Computed values

Zr5Mn [Cmmm] was studied in r²SCAN (remark: the crystal is unstable), where its energy liberated on incorporation of H2 equals 2.25 eV per molecule.
Within r²SCAN, tetragonal Zr3Ir [No. 121] is found to have an energy liberated on incorporation of H2 of 1.95 eV per molecule and a first-step gravimetric H2 capacity of 0.22 %.
Ti2Al [P63/mmc] was studied in r²SCAN (remark: the crystal is unstable), where its energy liberated on incorporation of H2 equals 1.74 eV per molecule.
Within r²SCAN, hexagonal Zr6CoBi2 [No. 189] is found to have an energy liberated on incorporation of H2 of 1.62 eV per molecule and a first-step gravimetric H2 capacity of 0.46 %.